DFT results

Within HISS, neutral N at an interstitial site (N_i) in tetragonal CoFe2Ga (P4/mmm) (32 atoms/cell) is found to have a net spin magnetic moment per cell of 60.46 Bohr magnetons and a maximum local spin moment of 3.151 Bohr magnetons.
A neutral F self-interstitial (F_i) in monoclinic Cs2F4O2Os (C2/m) (36 atoms/cell) was studied in PBEsol, where its net spin magnetic moment per cell equals 1 Bohr magnetons.
A neutral Cs vacancy (VCs) in cubic CaCs2F6Mn (Fm-3m) (30 atoms/cell) was studied in r2SCAN, where its net spin magnetic moment per cell equals 14 Bohr magnetons and its maximum local spin moment equals 4.402 Bohr magnetons.
Within LDA, Au replacing Sn (AuSn) in rutile O2Sn (P4_2/mnm) (1 out of 8) (remark: doubtful) is found to have a net spin magnetic moment per cell of 0.469 Bohr magnetons and a maximum local spin moment of 0.185 Bohr magnetons.
Within r2SCAN, V substituting for Cd in CdIn2O4 (I41/amd) (1 in 4) (remark: doubtful: the moment doesn't fit the electron count, so bands are partly filled on this k-mesh) is found to have a net spin magnetic moment per cell of 2.111 Bohr magnetons and a maximum local spin moment of 1.659 Bohr magnetons.
Ge replacing P (GeP) in orthorhombic F2NP (Cmc2_1) (1 out of 8) was studied in rVV10, where its net spin magnetic moment per cell equals 1 Bohr magnetons and its maximum local spin moment equals 0.266 Bohr magnetons.
Hf replacing Al (HfAl) (site 2 of 2) in monoclinic Al4O7Sr (C2/c) (1 out of 8) was studied in LDA (remark: doubtful: the moment doesn't fit the electron count, so bands are partly filled on this k-mesh), where its net spin magnetic moment per cell equals 0.710 Bohr magnetons and its maximum local spin moment equals 0.189 Bohr magnetons.
Within PBEsol, a neutral H interstitial in KAt (Fm-3m) (32-atom cell) is found to have a net spin magnetic moment per cell of 1 Bohr magnetons and a maximum local spin moment of 0.651 Bohr magnetons.
Within LDA, a neutral In vacancy (VIn) (site 4 of 4) in rhombohedral In4SSe3 (R3m) (32 atoms/cell) (remark: doubtful) is found to have a net spin magnetic moment per cell of 0.233 Bohr magnetons and a maximum local spin moment of 0.080 Bohr magnetons.
Within r2SCAN, Se replacing Bi (SeBi) in hexagonal BiK3 (P6_3/mmc) (1 out of 6) (remark: doubtful) is found to have a net spin magnetic moment per cell of 0.496 Bohr magnetons and a maximum local spin moment of 0.016 Bohr magnetons.
Within PBEsol, a neutral Sn vacancy (VSn) (site 1 of 2) in orthorhombic HfO8Sn3 (Immm) (24 atoms/cell) (remark: doubtful) is found to have a net spin magnetic moment per cell of 3.999 Bohr magnetons.
Rh substituting for Ni in ilmenite NiTiO3 (R-3) (1 in 8) was studied in r²SCAN+rVV10 (remark: not the ground state), where its net spin magnetic moment per cell equals 15 Bohr magnetons and its maximum local spin moment equals 1.654 Bohr magnetons.
Within GAM, a neutral Ge vacancy (VGe) (6-fold site) in rhombohedral Ge2N8SiSn3 (R3m) (56 atoms/cell) (remark: doubtful: the moment doesn't fit the electron count, so bands are partly filled on this k-mesh) is found to have a net spin magnetic moment per cell of 3.75 Bohr magnetons and a maximum local spin moment of 0.449 Bohr magnetons.
A neutral K vacancy (VK) (site 2 of 2) in trigonal BiK3Nb2O9 (P-3m1) (30 atoms/cell) was studied in r2SCAN (remark: doubtful: the moment doesn't fit the electron count, so bands are partly filled on this k-mesh), where its net spin magnetic moment per cell equals 0.505 Bohr magnetons and its maximum local spin moment equals 0.084 Bohr magnetons.
Within r²SCAN+rVV10, a neutral Rh vacancy (VRh) in a sheet of ClRhTe (36 atoms/cell) is found to have a net spin magnetic moment per cell of 1 Bohr magnetons and a maximum local spin moment of 0.197 Bohr magnetons.
Within LDA, a neutral Cs vacancy (VCs) (4-fold site) in rhombohedral As2Cs4Zn (R-3m) (28 atoms/cell) (remark: doubtful) is found to have a net spin magnetic moment per cell of 0.001 Bohr magnetons and a maximum local spin moment of 0.000 Bohr magnetons.
Within r²SCAN+D3(BJ)-ATM, P replacing S (PS) (site 1 of 7) in monoclinic Mg2S7SeZn6 (Pm) (1 out of 14) (remark: doubtful) is found to have a net spin magnetic moment per cell of 0.333 Bohr magnetons and a maximum local spin moment of 0.136 Bohr magnetons.
Within PBEsol, Ag replacing Zr (AgZr) in ferroelectric orthorhombic O2Zr (1 out of 8) is found to have a net spin magnetic moment per cell of 1 Bohr magnetons and a maximum local spin moment of 0.328 Bohr magnetons.
Within TASK, a neutral Fe self-interstitial (Fe_i) in orthorhombic FeNa2Se2 (Ibam) (30 atoms/cell) (remark: not the ground state) is found to have a net spin magnetic moment per cell of 26 Bohr magnetons and a maximum local spin moment of 3.485 Bohr magnetons.
Within WC, a neutral Mn vacancy in rhodochrosite (MnCO3) (R-3c) (40-atom cell) is found to have a net spin magnetic moment per cell of 3 Bohr magnetons and a maximum local spin moment of 4.570 Bohr magnetons.
O substituting for Cl in Fr2ScAgCl6 (I4/mmm) (1 in 18) was studied in r²SCAN+D3(BJ), where its net spin magnetic moment per cell equals 1 Bohr magnetons and its maximum local spin moment equals 0.202 Bohr magnetons.
Within PBEsol, a neutral Zn vacancy (VZn) in monoclinic F5LaZn (C2/c) (28 atoms/cell) is found to have a net spin magnetic moment per cell of 2 Bohr magnetons and a maximum local spin moment of 0.200 Bohr magnetons.
P substituting for O (3-fold site) in NaLa2C3O9F (P-6m2) (1 in 27) was studied in r2SCAN, where its net spin magnetic moment per cell equals 1 Bohr magnetons and its maximum local spin moment equals 0.234 Bohr magnetons.
Neutral antisite Ca on the I sublattice (CaI) in rhombohedral Ca2IKO6 (R3) (40 atoms/cell) was studied in PBEsol, where its net spin magnetic moment per cell equals 5 Bohr magnetons and its maximum local spin moment equals 1.039 Bohr magnetons.
A neutral Te vacancy (site 4 of 4) in Pb8Se3Te5 (P-4m2) (32-atom cell) was studied in PBEsol (remark: doubtful), where its net spin magnetic moment per cell equals 0.265 Bohr magnetons and its maximum local spin moment equals 0.030 Bohr magnetons.
Sc replacing Hf (ScHf) in tetragonal HfO4Zr (I4_1md) (1 out of 4) was studied in DD-r²SCANH, where its net spin magnetic moment per cell equals 1 Bohr magnetons.
P replacing O (PO) (next to 2 Al and 2 Mg) in calcium titanate-type Al2MgO4 (1 out of 40) was studied in LDA, where its net spin magnetic moment per cell equals 1 Bohr magnetons and its maximum local spin moment equals 0.532 Bohr magnetons.
Within WC, neutral Cu at an interstitial site (Cu_i) in trigonal F6GaNaSn (P312) (27 atoms/cell) is found to have a net spin magnetic moment per cell of 1 Bohr magnetons and a maximum local spin moment of 0.402 Bohr magnetons.
Neutral H at an interstitial site (H_i) in monoclinic K2Se4SnTh (P2/m) (32 atoms/cell) was studied in PBEsol (remark: doubtful: the moment doesn't fit the electron count, so bands are partly filled on this k-mesh), where its net spin magnetic moment per cell equals 0.500 Bohr magnetons and its maximum local spin moment equals 0.116 Bohr magnetons.
Pb replacing As (PbAs) in orthorhombic AsP2Rb2 (Fmmm) (1 out of 6) was studied in MS1 (remark: doubtful: the moment doesn't fit the electron count, so bands are partly filled on this k-mesh), where its net spin magnetic moment per cell equals 0.709 Bohr magnetons and its maximum local spin moment equals 0.120 Bohr magnetons.
O substituting for F (4-fold site) in CsPb2F5 (I4/mmm) (1 in 20) was studied in PBEsol (remark: doubtful), where its net spin magnetic moment per cell equals 0.333 Bohr magnetons and its maximum local spin moment equals 0.114 Bohr magnetons.
Within r²SCAN+rVV10, Nb replacing Si (NbSi) in MgO3Si post-perovskite (1 out of 12) is found to have a net spin magnetic moment per cell of 1 Bohr magnetons and a maximum local spin moment of 0.415 Bohr magnetons.